Simulation summary

| Formula | Symmetry | Theory | Result |
|---|---|---|---|
| BaPdSeO6 | P312 | r2SCAN+SOC | spin splitting ΔE_VB 92 meV; spin splitting of the conduction band 24 meV |
| Ca-Rh-Sn compound CaRh2Sn | P4/mmm | DFT-r2SCAN | ε″ (interband, 0.5 eV) 27; ε″ (interband, 0.75 eV) 45; ε″ (interband, 1 eV) 44; ε″ (interband, 1.25 eV) 30; ε″ (interband, 1.5 eV) 26; ε″ (interband, 2 eV) 23 |